Calculations on C_i in ordered Ga0.75Al0.25P [P-43m] (atomically ordered alloy) with DD-RSH-CAM yield a shortest C–P bond length, q = +2 of 1.74 Å, a shortest C–P bond length, q = +1 of 1.77 Å, a shortest C–P bond length, q = 0 of 1.69 Å and a shortest C–P bond length, q = -1 of 1.75 Å.